Computed values

* amorphous Ta2O5 with 4.7 OH/nm², reaction O-H* + HfCl4 → O-HfCl3* + HCl, cell footprint 1.27 nm²: HSE06-D3(BJ)//r²SCAN+rVV10 (remark: r2SCAN+rVV10 missed its lab check on barriers; a lower path may exist; one patch of a glass that a learned potential made; the slab has a lower form) activation barrier (from the adsorbed state) 0.78 eV, transition-state energy (relative to the separated reactants) -1.56 eV